Calculated properties

Formula  System  Functional  Remark  Result
(111)-oriented CoSi$_{2}$ with a bare surface ending in the atomic planes Si, Co, Si  surface Co atom (bonded to 7 Si, and to C of the adsorbate; 0.2 Å below the adsorbate-free surface's top heavy atom) beside intact adsorbed Mo(CO)6, coverage 0.91 per nm²  RPBE ΔSCF on r2SCAN+rVV10 geometries  its lab check passed, but had no case like this; at best metastable, as a reacted form is lower  ΔE$_{B}$(Co 2p3/2) relative to the substrate line 0.40 eV
bare Co(0001)  surface Co atom (bonded to H and 9 Co; level with the adsorbate-free surface's top heavy atom; one of 2 alike) beside reacted RuCp2 (split into C10H9Ru (on Co) and H (on Co)), coverage 1.19 per nm²  r2SCAN ΔSCF on r2SCAN+rVV10 geometries  its lab check passed, but had no case like this; other products may be lower; about the mean of a spin-split line  ΔE$_{B}$(Co 2p3/2) relative to the substrate line -0.05 eV; initial-state contribution to the substrate-referenced cobalt 2p3/2 binding-energy shift -0.09 eV; final-state (screening) contribution to the Co 2p3/2 binding energy shift from the substrate line 0.04 eV